DFT results

An O atom (bonded to 1 Ga and 3 Zn; 3.45 Å from the defect) at an O vacancy holding two H (charge +2; as one H on metal and a hydroxyl; the missing O was bonded to 2 In and 1 Zn; nearest metals In at 2.1 Å, Zn at 2.1 Å, In at 2.2 Å, Ga at 2.9 Å and Zn at 3.4 Å) in a-InGaZnO4 model prepared by cooling at 3 K/ps was studied in DFT (r2SCAN) (remark: such values missed their lab check; a learned potential made the glass), where its ¹⁷O NMR quadrupolar coupling parameter C_Q equals 3.65 MHz and its ηQ equals 0.17.
gaseous GeH3(NEtMe) (name: (ethylmethylamino)germane) was studied in PBE0-D3(BJ)//ωB97X-D3(BJ) (remark: not checked against measurements), where its ionisation energy (vertical) equals 8.08 eV and its adiabatic ionization energy equals 7.47 eV.
Within B3LYP-D4/C-PCM, the rupture of the Ga–O linkage of Ga(OH)2(H2O)–OSi(OH)3 (a molecular model of gallium silicate) on reaction with HCl in water (3 further explicit waters, etchant at 1 mol/L, its parts already together, a path on which the metal first binds the new group) (remark: this method missed its lab check; the metal has fewer neighbors than in many solids, so may react far more easily than its film; the metal may hold too few waters; ωB97M-V's barriers on metals are below measured ones; forms with a further bridge, which can be much lower, were left out) is found to have an increase in Gibbs energy at 25 °C across the pair of points setting the barrier in ωB97M-V of 39.9 kJ mol⁻¹.
polar orthorhombic (Pca21) Hf0.5Zr0.5O2 with Gd on 12.5% of the cation sites, Ge on 6.25% of the cation sites and compensating vacancies on 3.12% of the O sites (stress-free, one quasi-random Hf13Zr13Gd4Ge2O62 cell, single domain, axis 1 the long one and 3 along the polarization as counted from fluorite) was studied in DFT (r2SCAN) (remark: not checked against measurements), where its e33 piezoelectric coefficient equals -0.55 C/m2, its e31 piezoelectric coefficient equals -0.34 C/m2, its e32 piezoelectric coefficient equals -0.69 C/m2, its e15 piezoelectric coefficient equals 0.24 C/m2 and its e24 piezoelectric coefficient equals 0.96 C/m2.